Calculated properties

| compound | case | method | remark | result |
|---|---|---|---|---|
| low-density amorphous structure of InGaZnO4 at 5.53 grams per cubic centimetre | O atom (bonded to 1 In, 1 Ga and 1 Zn; 3.56 Å from the defect) at interstitial H (charge +1; as a hydroxyl; nearest metals Zn at 2.5 Å, Ga at 2.5 Å, Zn at 2.5 Å, Ga at 2.7 Å and Zn at 3.0 Å) | HSE06 on r²SCAN geometries | such values missed their lab check; a learned potential made the glass | ¹⁷O NMR quadrupolar coupling parameter C_Q 5.86 MHz |
| dried a-SiO2 with strained, exposed Si sites and 1.4 free OH/nm² | reaction O-H* + Ru(tmm)(CO)3 → O-Ru(CO)3(tmm·H)* (Ru(tmm)(CO)3 = tricarbonyl(trimethylenemethane)ruthenium) at a full inhibitor layer of aniline (bound by aniline → C6H6N* + H*; 1.4 per nm²), simulation cell cross-section 1.45 nm² | optB88-vdW//r²SCAN+rVV10 | not checked against measurements; one patch of a glass that a learned potential made; the slab has a lower form | reaction energy with the products still adsorbed, referenced to the separated reactants -0.78 eV |